DFT results

Formula & Space group & Case & Theory & Result & experiment \\
\hline
Ni₂LuB₂C & No. 139 & +0.5% strain applied along the [001] axis & PET-MAD-S 1.6 (machine-learned potential) & energy relative to the unstrained cell 0.174 meV/atom; uniaxial stress, positive in tension 1.091 GPa & - \\
wurtzite BeO & - & - & HSE06+BSE & binding energy of the lowest direct exciton 0.820 eV; energy of the lowest bright exciton 8.714 eV; refractive index at 589 nm with excitons 1.726 & exciton binding energy 175 meV (wurtzite), refractive index 1.719 (hexagonal, 293 K) \\